Calculated properties

We ran r²SCAN+rVV10 on the (100) surface of La2OSe2 (Pnma) (ending in Se over La) and found that its tensile surface stress averaged over directions is 0.1 N/m.

We ran r²SCAN on a (100)-oriented surface of ScC (No. 62) (Sc-terminated, with Sc and 4 C beneath) and found that its tensile surface stress averaged over directions is 2.3 N/m.

When the (010) surface of TaPt3 (Pmmn) (ending in half a plane of TaPt over 2 Pt) is calculated with r²SCAN, the tensile surface stress averaged over directions is 2.7 N/m.

When a (111)-oriented surface of Sn2Sc6O (No. 225) (terminated by a half layer of O, with Sc3Sn beneath) is calculated with r²SCAN, the tensile surface stress averaged over directions is 0.3 N/m.

When a (101)-oriented surface of IrSr2O4 (No. 139) (terminated by a half layer of O, with Sr beneath) is calculated with r²SCAN, the tensile surface stress averaged over directions is 1.6 N/m.

We ran r²SCAN on the (100) surface of Zr3ZnIn2 (P4/mmm) (ending in half a plane of ZnIn2 over 3 Zr) and found that its tensile surface stress averaged over directions is 1.0 N/m.

We ran r²SCAN on a (100)-oriented surface of Al9Pd2Sr (No. 141) (terminated by a half layer of SrPdAl, with 2 Al beneath) and found that its tensile surface stress averaged over directions is 2.5 N/m.

When the (10-10) surface of Dy5Tl3 (P63/mcm) (ending in Tl over Dy) is calculated with r²SCAN, the tensile surface stress averaged over directions is 0.4 N/m.

When the (011) surface of AgInTiS3 (Cmcm) (ending in S over S and In) is calculated with r²SCAN, the tensile surface stress averaged over directions is 0.2 N/m.

We ran r²SCAN on a (010)-oriented surface of Ga5Ca3 (No. 63) (terminated by 2 Ca, with 2 Ga beneath) and found that its tensile surface stress averaged over directions is 0.9 N/m.

When a (101)-oriented surface of Y5S7 (No. 12) (S-terminated, with S, S and Y beneath) is calculated with r²SCAN, the tensile surface stress averaged over directions is 1.1 N/m.

When a (0001)-oriented surface of NbTiC2 (No. 166) (terminated by a half layer of Ti, with C beneath) is calculated with r²SCAN, the tensile surface stress averaged over directions is -1.2 N/m.

When a (001)-oriented surface of Ta2TiO6 (No. 136) (terminated by a half layer of TiO2, with TaO2 beneath) is calculated with r²SCAN, the tensile surface stress averaged over directions is 2.2 N/m.

We ran r²SCAN on the (001) surface of CaV3Sb4 (Fmmm) (ending in Ca over 2 Sb) and found that its tensile surface stress averaged over directions is 0.9 N/m.

When a (10-1)-oriented surface of Ti3C2O (No. 12) (Ti3C2O-terminated, with Ti3C2O beneath) is calculated with r²SCAN, the tensile surface stress averaged over directions is 3.3 N/m.

When a (100)-oriented surface of SnTiS3 (No. 62) (Sn-terminated, with S, S, Ti and S beneath) is calculated with r²SCAN+rVV10, the tensile surface stress averaged over directions is 0.2 N/m.

When a (100)-oriented surface of Si7C (No. 215) (terminated by a half layer of Si, with 2 Si and SiC beneath) is calculated with r²SCAN, the tensile surface stress averaged over directions is 2.4 N/m.

When a (103)-oriented surface of K2NiF4-type NiLa2O4 (terminated by a half layer of O, with O and La beneath) is calculated with r²SCAN+U, the tensile surface stress averaged over directions is -0.5 N/m.

We ran r²SCAN on a (10-11)-oriented surface of Mg2B (No. 164) (Mg-terminated, with Mg and B beneath) and found that its tensile surface stress averaged over directions is 1.3 N/m.

We ran r²SCAN on a (001)-oriented surface of AlGa3Co4 (No. 123) (terminated by a half layer of Ga, with Co, Ga, Co and Al beneath) and found that its tensile surface stress averaged over directions is 2.1 N/m.

When the (010) surface of Fe2Al3Si3 (P21/c) (ending in Al over Fe4Al4Si6) is calculated with r²SCAN, the tensile surface stress averaged over directions is 1.4 N/m.

We ran r²SCAN+rVV10 on a (1110)-oriented surface of CdHg4TeSe4 (No. 119) (CdHg4TeSe4-terminated, with CdHg4TeSe4 beneath) and found that its tensile surface stress averaged over directions is 0.4 N/m.

When a (101)-oriented surface of Ni2La3P2N3 (No. 139) (terminated by a half layer of N, with La and Ni beneath) is calculated with r²SCAN, the tensile surface stress averaged over directions is -0.2 N/m.

When the (100) surface of Co2GaAl (Fm-3m) (ending in half a plane of GaAl over 2 Co) is calculated with r²SCAN, the tensile surface stress averaged over directions is 2.5 N/m.